crystal  space group  system  theory  remark  result
NbZrCN  Pmmm  m/n superlattice, m = 3, n = 3  GGA-PBE  -  atomic volume 11.8 A^3/atom
BiSbTe₃  -  nanosheet, bilayer, 180° twist, Te on top of Te  PBE+D3(BJ)  -  cell parameter a 4.285 angstrom; avg. NN distance rNN 3.051 angstrom; thickness t measured between outermost atomic centres 18.77 angstrom; interlayer separation d (center to center) 11.26 angstrom
ordered Hf₀.₅Zr₀.₅SSe  Pm  -  HSE  -  calculated VBM–CBM gap 1.12 eV
ordered Ta₀.₅Nb₀.₅WMo  Amm2  m/n superlattice, m = 1, n = 1  LDA  -  average distance from Nb to its 8 nearest neighbors 2.753 angstrom
GaAlSbAs  Cm  4 + 4 superlattice  GGA-PBE  doubtful  electron band mass 0.15 m0
TaBiPbSrO₆  Amm2  m/n superlattice, m = 2, n = 2  MACE-MPA-0 (machine-learned potential)  -  atomic volume 17.7 A^3/atom
ordered Sc₀.₂₅Al₀.₂₅In₀.₅N  P2/m  m/n superlattice, m = 1, n = 1  PET-OMat-S (machine-learned potential)  -  incompressibility 180 GPa
ordered IrNiGe₀.₅Si₁.₅  Pm  -  PET-OMat-S (machine-learned potential)  -  G_Hill 79.12 GPa; VRH-averaged elastic modulus E 206.8 GPa; Γ-point frequency of the computational cell's topmost phonon branch 410.9 cm^-1